We ran r2SCAN meta-GGA on KCuCl₂F (I4/mcm, no. 140) and found that its magnetic moment is 0.00 μ_B/atom.

We ran r2SCAN+U on Ac2CoTiO6 (Fm-3m) and found that its magnetic moment is 0.00 μ_B/atom.